DFT results

Calculations on a Ti vacancy in TiN with RPBE (remark: not checked against measurements) yield an isotropic principal value of the elastic dipole (positive if it expands the crystal) of -5.3 eV. With DFT-HSE06, we obtain for Zn incorporated on the Mg sublattice in MgO (most stable configuration of each charge state) (remark: not checked against measurements) an isotropic principal value of the elastic dipole (positive if it expands the crystal) (charge 0) of 1.0 eV. With DFT-PBEsol, we obtain for Al on a lattice site in Ir (remark: this method missed its lab check) an isotropic principal value of the elastic dipole (positive if it expands the crystal) of -1.3 eV. Calculations on In on a lattice site in Al with DFT-PBEsol (remark: this method missed its lab check) yield an isotropic principal value of the elastic dipole (positive if it expands the crystal) of 4.8 eV. Calculations on Bi on a lattice site in Si (most stable configuration of each charge state) with DFT-HSE06 yield an isotropic principal value of the elastic dipole (positive if it expands the crystal) (charge +1, Fermi level at the valence band top) of 9.4 eV. Calculations on C incorporated on the N sublattice in cubic ZrN with RPBE (remark: not checked against measurements) yield an isotropic principal value of the elastic dipole (positive if it expands the crystal) of 2.9 eV. Calculations on P on a lattice site in Cu with DFT-r2SCAN (remark: the same calculation in PBEsol missed its lab check) yield an isotropic principal value of the elastic dipole (positive if it expands the crystal) of 1.4 eV. With DD-r2SCAN, we obtain for B incorporated on the Ge sublattice complexed with P incorporated on the Si sublattice in zincblende Si0.5Ge0.5 (ordered alloy, lowest-energy configuration for each charge state) (remark: not checked against measurements) an isotropic principal value of the elastic dipole (positive if it expands the crystal) (charge 0) of -12.5 eV.